Calculated properties

Si(110):H (1 H per top Si), etch step (*Si)(*SiH)2SiH + HCl(g) → (*Si)(*SiH)2SiCl + H2(g) (HCl replacing H), supercell cross-section 1.25 nm² by r2SCAN+rVV10 (remark: its k-points omit Γ, so the gap may be too wide) => slab HOMO energy vs. vacuum before the reaction step -5.31 eV, position of the slab's lowest empty level prior to reaction, with the vacuum level set to zero -3.23 eV, E_HOMO of the reacted slab (E_vac = 0, any gas product removed) -5.47 eV
amorphous SiO2 surface bearing 1.4 free OH groups per square nanometer, etch step (*O)3SiF + HF(g) + HF(g) → (*O)2SiF2 + *OH + HF(g) (HF breaking the Si-O back bond, with a second HF as the proton's relay), attack on the 1.65 Å bond of the Si with pre-reaction bonds to F (1.58 Å) and O (1.63, 1.63, 1.65 Å), in a cell of 1.45 nm² by r2SCAN+rVV10 (remark: one patch of a glass that a learned potential made; one site of one small amorphous model; the surface is metastable, as it has a lower form) => slab HOMO energy vs. vacuum before the reaction step -8.04 eV, position of the slab's lowest empty level prior to reaction, with the vacuum level set to zero -2.22 eV